When InSbS3 (space group Pnma) is calculated with r²SCAN+rVV10, the density is 4.26 g/cm^3, the energy above the convex hull of competing phases is 42 meV atom⁻¹ and the crystal binding energy relative to isolated atoms is 3.43 eV atom⁻¹. When LiCaAlF6 (LiCAF) is calculated with r2SCAN, the incompressibility is 75 GPa. When Pd3AgH4 (space group Pbam) is calculated with r2SCAN, the calculated E_gap is 0.00 eV. We ran r²SCAN+rVV10 on Rb2PbCl2F2 (space group Pnma) and found that its E_f is -2.38 eV atom⁻¹. When HBO2 (space group P2_1) is calculated with r2SCAN, the hydrostatic piezoelectric strain constant is 2.5 pC/N, the lowest eigenvalue of the piezoelectric strain tensor d_3jk (field along polar axis 3) is -1.2 pC/N, the highest piezoelectric charge constant in shear is 7.9 pC/N, the highest piezoelectric coupling k² for thickness-shear vibration is 10.8 % and the piezoelectric sensing figure of merit of a clamped film is 8.6 GV/m. We ran r²SCANh on K2NaLaTc2O10 (space group P-4m2) and found that its calculated energy gap including spin-orbit interaction is 2.54 eV, its density is 3.88 g/cm^3 and its energy above the convex hull of competing phases is 88 meV atom⁻¹. We ran r2SCAN on MnGe3O8(1 1 0) (space group Immm) and found that its surface energy σ is 1.25 J/m2. We ran r2SCAN on TaZn3(3 1 1) (space group Pm-3m) and found that its work function is 4.14 eV.